Simulation summary

r2SCAN predicts that YPd7Bi2 [I4/mmm] has an optical reflectivity R at 450 nm of 54 %, an optical reflectivity R at 550 nm of 60 %, an optical reflectivity R at 633 nm of 56 % and an optical reflectivity R at 650 nm of 56 %.

r2SCAN gives tetragonal Ag$_4$ZnAl$_3$ [I4/mmm, no. 139] an optical reflectivity R at 450 nm of 71 %, an optical reflectivity R at 550 nm of 75 %, an optical reflectivity R at 633 nm of 79 % and an optical reflectivity R at 650 nm of 80 %.

r2SCAN predicts that cubic BaLaPd$_4$ [F$\bar{4}$3m, no. 216] has an optical reflectivity R at 450 nm of 47 %, an optical reflectivity R at 550 nm of 54 %, an optical reflectivity R at 633 nm of 48 % and an optical reflectivity R at 650 nm of 49 %.

r2SCAN predicts that tetragonal CsNaAu [I4/mmm, no. 139] has an optical reflectivity R at 450 nm of 26 %, an optical reflectivity R at 550 nm of 8 %, an optical reflectivity R at 633 nm of 52 % and an optical reflectivity R at 650 nm of 58 %.

r2SCAN gives orthorhombic Ca$_3$Pt$_3$Al [Cmcm, no. 63] an optical reflectivity R at 450 nm of 37 %, an optical reflectivity R at 550 nm of 47 %, an optical reflectivity R at 633 nm of 58 % and an optical reflectivity R at 650 nm of 61 %.

r2SCAN predicts that hexagonal CaIr$_2$Zn$_3$ [P6/mmm, no. 191] has an optical reflectivity R at 450 nm of 43 %, an optical reflectivity R at 550 nm of 57 %, an optical reflectivity R at 633 nm of 66 % and an optical reflectivity R at 650 nm of 67 %.

r2SCAN predicts that triclinic Ti$_4$Ta$_2$Nb$_2$W [P$\bar{1}$, no. 2] has an optical reflectivity R at 450 nm of 49 %, an optical reflectivity R at 550 nm of 47 %, an optical reflectivity R at 633 nm of 55 % and an optical reflectivity R at 650 nm of 58 %.

r2SCAN predicts that Y3Ir2Al9 [Immm] has an optical reflectivity R at 450 nm of 50 %, an optical reflectivity R at 550 nm of 55 %, an optical reflectivity R at 633 nm of 59 % and an optical reflectivity R at 650 nm of 60 %.

r2SCAN gives hexagonal Nb$_5$Si$_4$ [P6$_3$/mcm, no. 193] an optical reflectivity R at 450 nm of 47 %, an optical reflectivity R at 550 nm of 53 %, an optical reflectivity R at 633 nm of 55 % and an optical reflectivity R at 650 nm of 57 %.

r2SCAN gives cubic VMnFeCo [F$\bar{4}$3m, no. 216] an optical reflectivity R at 450 nm of 56 %, an optical reflectivity R at 550 nm of 57 %, an optical reflectivity R at 633 nm of 56 % and an optical reflectivity R at 650 nm of 55 %.

r2SCAN predicts that tetragonal CuAu$_9$In$_2$ [P4/mmm, no. 123] has an optical reflectivity R at 450 nm of 55 %, an optical reflectivity R at 550 nm of 63 %, an optical reflectivity R at 633 nm of 72 % and an optical reflectivity R at 650 nm of 74 %.

r2SCAN gives tetragonal Ba$_2$Rh$_3$PdSn$_4$ [P$\bar{4}$m2, no. 115] an optical reflectivity R at 450 nm of 41 %, an optical reflectivity R at 550 nm of 50 %, an optical reflectivity R at 633 nm of 60 % and an optical reflectivity R at 650 nm of 60 %.

r2SCAN gives cubic ZnGaBi [F$\bar{4}$3m, no. 216] an optical reflectivity R at 450 nm of 79 %, an optical reflectivity R at 550 nm of 80 %, an optical reflectivity R at 633 nm of 79 % and an optical reflectivity R at 650 nm of 79 %.

r2SCAN gives D022 NbPd$_3$ [I4/mmm, no. 139] an optical reflectivity R at 450 nm of 64 %, an optical reflectivity R at 550 nm of 54 %, an optical reflectivity R at 633 nm of 56 % and an optical reflectivity R at 650 nm of 56 %.

r2SCAN predicts that orthorhombic Ti$_2$Zn$_3$Ga [Pmm2, no. 25] has an optical reflectivity R at 450 nm of 39 %, an optical reflectivity R at 550 nm of 43 %, an optical reflectivity R at 633 nm of 48 % and an optical reflectivity R at 650 nm of 49 %.

r2SCAN gives hexagonal Zr$_6$PtBi$_2$ [P$\bar{6}$2m, no. 189] an optical reflectivity R at 450 nm of 48 %, an optical reflectivity R at 550 nm of 53 %, an optical reflectivity R at 633 nm of 55 % and an optical reflectivity R at 650 nm of 55 %.

r2SCAN predicts that tetragonal Sc$_2$TiPt$_9$ [P4/mmm, no. 123] has an optical reflectivity R at 450 nm of 60 %, an optical reflectivity R at 550 nm of 61 %, an optical reflectivity R at 633 nm of 57 % and an optical reflectivity R at 650 nm of 57 %.

r2SCAN predicts that tetragonal HfTiNbAu [P4mm, no. 99] has an optical reflectivity R at 450 nm of 49 %, an optical reflectivity R at 550 nm of 54 %, an optical reflectivity R at 633 nm of 59 % and an optical reflectivity R at 650 nm of 59 %.

r2SCAN gives orthorhombic La$_6$AlSi$_2$ [Immm, no. 71] an optical reflectivity R at 450 nm of 55 %, an optical reflectivity R at 550 nm of 57 %, an optical reflectivity R at 633 nm of 57 % and an optical reflectivity R at 650 nm of 57 %.

r2SCAN predicts that monoclinic Ta$_2$WMo$_6$ [C2/m, no. 12] has an optical reflectivity R at 450 nm of 59 %, an optical reflectivity R at 550 nm of 58 %, an optical reflectivity R at 633 nm of 60 % and an optical reflectivity R at 650 nm of 61 %.

r2SCAN predicts that tetragonal Sc$_2$HfZnN [P4/mmm, no. 123] has an optical reflectivity R at 450 nm of 53 %, an optical reflectivity R at 550 nm of 52 %, an optical reflectivity R at 633 nm of 45 % and an optical reflectivity R at 650 nm of 46 %.

r2SCAN predicts that rhombohedral SrPdGe$_2$ [R$\bar{3}$m, no. 166] has an optical reflectivity R at 450 nm of 41 %, an optical reflectivity R at 550 nm of 44 %, an optical reflectivity R at 633 nm of 48 % and an optical reflectivity R at 650 nm of 49 %.

r2SCAN predicts that cubic Ni$_3$MoTe$_4$ [P$\bar{4}$3m, no. 215] has an optical reflectivity R at 450 nm of 39 %, an optical reflectivity R at 550 nm of 49 %, an optical reflectivity R at 633 nm of 48 % and an optical reflectivity R at 650 nm of 47 %.

r2SCAN predicts that orthorhombic Y$_8$Si$_{11}$ [Imm2, no. 44] has an optical reflectivity R at 450 nm of 45 %, an optical reflectivity R at 550 nm of 53 %, an optical reflectivity R at 633 nm of 57 % and an optical reflectivity R at 650 nm of 57 %.

r2SCAN gives orthorhombic Y$_2$CoPdAl$_4$ [Amm2, no. 38] an optical reflectivity R at 450 nm of 54 %, an optical reflectivity R at 550 nm of 52 %, an optical reflectivity R at 633 nm of 55 % and an optical reflectivity R at 650 nm of 56 %.

r2SCAN+rVV10 gives rhombohedral vanadium(IV) sulfide [R$\bar{3}$m, no. 166] an optical reflectivity R at 450 nm of 30 %, an optical reflectivity R at 550 nm of 45 %, an optical reflectivity R at 633 nm of 43 % and an optical reflectivity R at 650 nm of 42 %.

r2SCAN predicts that hexagonal YCrC$_2$ [P6$_3$/mmc, no. 194] has an optical reflectivity R at 450 nm of 42 %, an optical reflectivity R at 550 nm of 43 %, an optical reflectivity R at 633 nm of 44 % and an optical reflectivity R at 650 nm of 45 %.

r2SCAN gives Ti3Co4Sn [P4/mmm] an optical reflectivity R at 450 nm of 55 %, an optical reflectivity R at 550 nm of 55 %, an optical reflectivity R at 633 nm of 54 % and an optical reflectivity R at 650 nm of 53 %.

r2SCAN gives rhombohedral NiAlSi [R$\bar{3}$m, no. 166] an optical reflectivity R at 450 nm of 48 %, an optical reflectivity R at 550 nm of 36 %, an optical reflectivity R at 633 nm of 37 % and an optical reflectivity R at 650 nm of 41 %.

r2SCAN gives orthorhombic CaCuGe [Pnma, no. 62] an optical reflectivity R at 450 nm of 53 %, an optical reflectivity R at 550 nm of 48 %, an optical reflectivity R at 633 nm of 43 % and an optical reflectivity R at 650 nm of 42 %.

r2SCAN predicts that tetragonal LaIrPdSb$_2$ [P4/nmm, no. 129] has an optical reflectivity R at 450 nm of 41 %, an optical reflectivity R at 550 nm of 39 %, an optical reflectivity R at 633 nm of 40 % and an optical reflectivity R at 650 nm of 40 %.

r2SCAN predicts that tetragonal ScMn$_2$Si$_2$ [I4/mmm, no. 139] has an optical reflectivity R at 450 nm of 50 %, an optical reflectivity R at 550 nm of 49 %, an optical reflectivity R at 633 nm of 52 % and an optical reflectivity R at 650 nm of 53 %.